Calculated properties

r2SCAN ΔSCF predicts that a Zn atom (neighbours O at 1.94, 2.01, 2.05 and 2.06 Å; nearest metal Zn at 2.99 Å) in a-In–Ga–Zn–O with cation ratio In:Ga:Zn = 1:2:1 (defect-free, melt-quenched sample 2) (remark: not checked against measurements; a learned potential made the glass) has a Zn 2p core-level binding energy shift relative to the Zn average in the defect-free film of 0.21 eV. HSE06 gives a Si atom (bonded to 4 O at 1.60 to 1.63 Å; 6.1 Å into the amorphous SiO2 from the interface) in a stack of amorphous SiO2 on β-Ga2O3(-201) (remark: one small model of the interface) an IAO atomic charge of silicon in the electronic ground state of 1.83 e. HSE06 (partly with r2SCAN force constants) + T-matrix gives N replacing As in GaAs (charge-neutral) (remark: not checked against measurements) a resonance frequency for phonon scattering of 3.7 THz. r2SCAN+rVV10 gives initially unpassivated ruthenium (0001) surface with sulfur adsorbed to an areal density of 11.9 atoms/nm² (surface unit cell of 0.76 nm²) (remark: a rebuilt layer, which a real surface needn't reach; from a provisional projection) an average ICOHP of the S-Ru bonds for added S coordinated to 3 Ru of -3.34 eV and an average S–Ru ICOBI of added S atoms coordinated to 3 Ru of 0.57. r2SCAN-D4//ωB97X-D3(BJ) predicts that the gas-phase dissociative electron attachment e⁻ + c-Si6H12 → H11Si6 (SMILES [SiH]1[SiH2][SiH2][SiH2][SiH2][SiH2]1) + H⁻ (parent molecule: cyclohexasilane) (remark: not checked against measurements) has a reaction threshold energy from thermochemistry at 0 K of 2.74 eV. detailed balance with unit sticking on r2SCAN+rVV10//rev-vdW-DF2 predicts that cyclo[CH(SiI₃)CHCHCHCH]* on Si-terminated PtSi(011) (lattice axes b < a < c) (remark: the same calculation in rev-vdW-DF2 missed its lab check on binding energies) has a log10 k_des (s⁻¹) at 200 °C of -8.3, a log10 k_des (s⁻¹) at 300 °C of -3.4 and a log10 k_des (s⁻¹) at 400 °C of 0.0. transition-state theory on PBEsol with r2SCAN+rVV10's prefactor gives a single Mo adatom at a close-packed step, with Bi in every second site of its edge, of Mo(110) (remark: the same calculation in r2SCAN+rVV10 missed its lab check on barriers; the adatom is metastable, as it's lower once it enters or rearranges the surface; the added element's arrangement is assumed) a terrace diffusion hop rate per path at 25 °C of 630 s⁻¹, a terrace diffusion hop rate per path at 100 °C of 51000 s⁻¹, a terrace diffusion hop rate per path at 250 °C of 7.6e+06 s⁻¹ and a terrace diffusion hop rate per path at 400 °C of 1.2e+08 s⁻¹. HSE06-D3(BJ)//r2SCAN+rVV10 gives the reaction Mg(C5H5)2(g) → MgC5H5* + C5H5* (dissociative adsorption; MgC5H5 goes to the N atom and C5H5 to the Ga atom) at two top atoms that surface each other across a trough (bare Ga and bare N) on unpassivated clean GaN(101̄0) surface (surface cell area 1.32 nm²) (remark: not checked against measurements) an E_rxn (product vs. separated reactants) of -2.77 eV. one-shot HSE06 on r2SCAN+rVV10 orbitals and geometries gives a slab model of the tetragonal ZrO₂ (101) surface (P42/nmc, free-standing, 5 cation layers) (both surfaces with 2 × (2 F in place of one O) per 45 Å² cell each, indexed to a 3.6 Å × 3.6 Å × 5.2 Å cell) (remark: this method missed its lab check; the k-mesh can miss a band edge) an E_vac − E_VBM(bulk) averaged over both surfaces of 9.82 eV. r2SCAN+rVV10 gives TiO₂ in the rutile structure with Si occupying 4 of the Ti sites in 8 formula units (space group Cm, single quasi-random configuration, relaxed stress-free cell) (remark: not checked against measurements) an average distance from Ti to its bonded neighbors of 1.926 Å, a d_min of Ti bonds of 1.858 Å, an effective coordination number (ECoN) of Ti of 5.8, a maximum Ti displacement from the ideal position of 0.21 Å, an average distance from Si to its bonded neighbors of 1.797 Å and a d_min of Si bonds of 1.748 Å. HSE06-D3//r2SCAN+rVV10 predicts that HF adsorption on fluorinated bixbyite Y₂O₃(111), F coverage 9.3 nm⁻² (coverage 0.52 per nm², reacted: split into F (on Y) and H (on O), 1 F-H bond opened) (remark: not checked against measurements; one of several forms of this termination; other products may be lower) has a reactive adsorption energy E_ads vs. gas-phase adsorbate (more negative = stronger binding) of -1.53 eV. r2SCAN-D4//ωB97X-D3(BJ) gives dissociative electron attachment to gas-phase CF₃OCH₃ yielding F⁻ and CH₃OCF₂ (parent molecule: methyl trifluoromethyl ether) (remark: not checked against measurements) a reaction threshold energy from thermochemistry at 0 K of 2.02 eV. transition-state theory on r2SCAN+rVV10 predicts that tetrakis(dimethylamido)hafnium adsorbed on a full inhibitor layer of ethanol (bound by EtOH → C2H5O* + ½ H2; 6.7 per nm²), less one molecule per cell, on clean TiN(100) (in-plane cell area 1.78 nm², pressure of the gas 10 Pa) (remark: not checked against measurements; with estimated vibrations) has a log10 of the equilibrium fractional coverage of the molecular (non-dissociated) precursor state at 250 °C, ignoring its reactions of -9.0. PBEsol (partly with r2SCAN force constants) + T-matrix and Boltzmann transport gives an O interstitial in zinc blende AlP (defect charge -2, concentration 1e20 cm⁻³, carrier-phonon scattering not included) (remark: the same calculation in r2SCAN missed its lab check on dopants that give free carriers; the defect's scattering is probably a little low) a lattice thermal conductivity κL at room temperature with the defect modeled as a massless force-constant perturbation of 45.2 W/(m·K). DLPNO-CCSD(T)/CBS//B3LYP-D4 plus ωB97M-V/SMD solvation predicts that the formation of H₂O and Si(OSiH₃)₄ from H₂O₂ and Si(SiH₃)(OSiH₃)₃ in aqueous solution (undissociated solutes at 1 mol L⁻¹ in pure water, no explicit solvent molecules) (remark: checked against only a few measurements) has a reaction free energy at 25 °C of -555.8 kJ/mol. PBEsol predicts that Ni₈Bi₈SI in P4 (r2SCAN lattice parameters and atomic positions) has a Sharvin conductance per unit area through the (001) plane of 0.434 ×10¹⁵ S/m², a Sharvin conductance per unit area through the (100) plane of 0.145 ×10¹⁵ S/m², a Sharvin conductance per unit area through the (110) plane of 0.153 ×10¹⁵ S/m², a Sharvin conductance per unit area through the (101) plane of 0.405 ×10¹⁵ S/m² and a Sharvin conductance per unit area through the (111) plane of 0.382 ×10¹⁵ S/m². r2SCAN predicts that a Ga atom (bonded to 4 O; 3.53 Å from the defect) at an O vacancy (charge +2; the missing O was bonded to 1 Ga and 2 Zn; nearest metals Zn at 1.9 Å, Zn at 2.0 Å, Ga at 2.2 Å, Zn at 3.3 Å and Ga at 3.5 Å) in low-density amorphous structure of InGaZnO₄ at 5.24 grams per cubic centimetre (remark: not checked against measurements; a learned potential made the glass; without the cell's charged background, about 0.2 eV higher per unit of positive charge; with the core hole its sign may differ) has an initial-state Ga 1s core-level shift (CLS) from the mean Ga binding energy in the defect-free film of 0.46 eV and an initial-state Ga 1s core-level shift (CLS) from the same atom's binding energy in the pristine structure of 0.63 eV. LDA on r2SCAN+rVV10 geometries predicts that an orthorhombic (Pca2_1) Hf₀.₅Zr₀.₅O₂(001) ferroelectric capacitor with W(110) electrodes at zero bias (8 cation planes thick, ordered alloy, bcc W strained to fit the film, abrupt single-domain model, polarization counted from cubic fluorite, with 1/2 O added and 1/2 H added for each outermost cation at its top interface, polarized toward the top interface) (remark: not checked against measurements; includes any change in the interface's reconstruction) has an energy change from the stoichiometric interface (relative to O2 and H2 at 0 K, uncorrected) of -4.95 eV per OH added. detailed balance with unit sticking on rev-vdW-DF2 predicts that Al(CH3)Cl2 adsorbed on Cu(111) (remark: this method missed its lab check on binding energies) has a log10 k_des (s⁻¹) at 200 °C of 4.6, a log10 k_des (s⁻¹) at 300 °C of 6.6 and a log10 k_des (s⁻¹) at 400 °C of 8.1. PBE0-D3(BJ)/SMD//B3LYP-D4 with no outer waters and a literature proton hydration energy gives the aqueous half-reaction [SeO2(OH)2] + 2 e⁻ ⇌ [SeO3]²⁻ + H2O (remark: the same calculation in ωB97M-V/SMD missed its lab check; the method's mean absolute error on like measurements is 0.38 V) a standard potential E° vs. SHE of 0.52 V. RPBE on rescaled rev-vdW-DF2 geometries predicts that Cl-doped stepped Rh(211) (one dopant atom on the Rh site 2.2 Å below the surface) (off-site relaxation of Cl) (remark: the same calculation in rev-vdW-DF2 missed its lab check on pure metals; metastable, as the impurity lies over 1 eV lower away from the site) has a formation energy of substitutional Cl on the Rh site relative to HCl(g) − 1/2 H₂(g) and Rh(s) of 3.37 eV and an energy change on moving the impurity to this site from an equivalent site 4.5 Å below the surface of -0.60 eV. optB88-vdW//rev-vdW-DF2 predicts that an adsorbate layer of OH on Si-terminated C54-type TiSi₂(111) (1.36 nm² surface supercell) (remark: not checked against measurements) has an adlayer formation energy per adsorbate at 0.7/nm², with gaseous H₂O and H₂ as reference states of -0.87 eV. r2SCAN+rVV10//rev-vdW-DF2 gives an adlayer of (CH3)3CN on Si-terminated Mo5Si3(110) (1.68 nm² cell) (remark: not checked against measurements; the surface itself rearranges; a forced packing, past saturation) an E_f/adsorbate (mean) at 4.8 per nm², gas references CH₄, NH₃ and H₂ of 3.07 eV. transition-state theory on ωB97M-V//r2SCAN+rVV10 predicts that tricarbonyl(trimethylenemethane)ruthenium adsorbed on a full inhibitor layer of butanethiol (bound by BuSH + OH* → C4H9S* + H2O; 3.3 per nm²) on amorphous HfO2 with 6.7 OH per nm² (1.19 nm² cell) (remark: not checked against measurements; one patch of a glass that a learned potential made; with estimated vibrations) has an Arrhenius activation energy of molecular desorption at 250 °C of 0.67 eV, a decadic logarithm of the molecular desorption rate constant in s⁻¹ at 150 °C of 9.5, a decadic logarithm of the molecular desorption rate constant in s⁻¹ at 250 °C of 11.1 and a decadic logarithm of the molecular desorption rate constant in s⁻¹ at 350 °C of 12.1.